Simulation summary

K<sub>2</sub>NbO<sub>6</sub>Ta (R3m), -4.5% (11-20) biaxial strain, out-of-plane dimension fixed by PBE0@PBE → computed E<sub>g</sub> 4.5 eV; vs experiment: unstrained KTa0.5Nb0.5O3 (alloy): band gap 3.6 eV